First-principles data

compound & space group & case & method & remark & result \\
\hline
VW2N3 & Amm2 & neutral N vacancy (next to 6 W), 30-atom cell & GGA-PBE & - & N(E) within ~0.4 eV of E$_{F}$ 0.406 states/eV per atom \\
Mo$_{3}$TeSe$_{5}$ & - & two-dimensional crystal & GGA-PBE & doubtful & valence band maximum below the vacuum level 5.37 eV \\
potassium niobium oxide (KNbO$_{3}$) & Pm & - & RPBE & - & theoretical width of the largest electronic gap close to E$_{F}$ 1.565 eV; theoretical HOMO-LUMO gap 1.565 eV \\
GeSi2N4 & Pm & Se substituting for N (site 4 of 8), 1 in 16 & PBE+D3(BJ) & doubtful: it includes the strain energy of another functional's geometry & substitution energy 5.46 eV \\
Zr$_{2}$S$_{3}$Te & P3m1 & P substituting for S (site 1 of 3), doped with 16.7% phosphorus, biaxially strained by +3% in the ordered crystal's own (0001) plane & PBE+D3(BJ) & - & N(E) within ~0.4 eV of E$_{F}$ 0.524 states/eV per atom \\
scrutinyite (lead(IV) oxide) & - & (100) facet, 7.6 Å thick & GGA-PBE & - & conduction band minimum below the vacuum level 7.35 eV \\
VTaLiNaO$_{6}$ & R3 & - & PBE+U & doubtful: it includes the strain energy of another functional's geometry & alloy formation enthalpy from the R3 parent compounds Li$_{2}$TaVO$_{6}$ and Na$_{2}$TaVO$_{6}$ 14.32 meV/atom \\
Pt4Bi7Sb & R3 & - & PET-OMat-S (machine-learned potential) & - & cell volume per atom 26.2 Å^3/atom \\
CuPt-ordered In$_{2}$SbAs (11$\bar{2}$0) surface & - & 9.1 Å thick & PBE+D3(BJ) & - & valence band maximum below the vacuum level 4.73 eV \\
NbTa$_{2}$B$_{2}$ & P4/mbm & - & PET-OMat-S (machine-learned potential) & - & G$_{VRH}$ 157.9 GPa; Young's modulus (Voigt–Reuss–Hill average) 391.8 GPa; c$_{11}$ 486.7 GPa; c$_{12}$ 121.2 GPa; c$_{13}$ 155.5 GPa; c$_{33}$ 430.2 GPa \\
Ti$_{4}$CS & I$\bar{4}$m2 & - & GGA-PBEsol & - & N(E) within ~0.2 eV of E$_{F}$ 0.567 states/eV per atom \\
Cr$_{2}$MoGe$_{6}$ (001) surface & C222 & 20.0 Å thick & GGA-PBEsol & doubtful & work function Φ 4.47 eV \\
InTlCs$_{2}$F$_{6}$ & Fm$\bar{3}$m & - & PBEsol+D3(BJ) & - & heat of formation -2.69 eV/atom \\
C15 V$_{2}$Zr & - & neutral vacant Zr site, supercell size: 24 atoms, chemical potential limit: V-rich & LAK & doubtful: it includes the strain energy of another functional's geometry & E$_{f}$ 3.43 eV \\
RuScP & P$\bar{6}$2m & Hf substituting for Sc, 11.1% Hf substitution & GGA-PBE & - & cell length a 6.545 Å; lattice constant c 3.650 Å; mean dopant–neighbour distance over the 11 closest atoms 2.813 Å; per-atom volume change ΔV/V$_{0}$ 0.029 % \\
MoSeTe & P6$_{3}$mc & neutral vacant Se site, 24 atoms per supercell, pure elements as reference & PET-MAD-S 1.6 (machine-learned potential) & doubtful: it includes the strain energy of another functional's geometry & E$_{f}$ 3.19 eV \\